Computed values

PbCs2Cl2IBr in Fmm2, No. 42 by PBEsol → energy of mixing from Cs2PbCl2Br2 and Cs2PbCl2I2 in the I4/mmm structure 2.085 meV/atom